Computed values

Task: estimate the r2SCAN result for monoclinic cesium indium oxide CsIn₃O₅ (P2/m).
Answer: average volume per atom 16.2 Å^3/atom

Task: estimate the rev-vdW-DF2 result for Li2MgZnSb2 (I-42d).
Answer: average volume per atom 23.0 Å^3/atom